tetragonal Co4 Cu1 In5 (space group P4/mmm, No. 123) by DFT (PBEsol) => formation enthalpy 0.10 eV per atom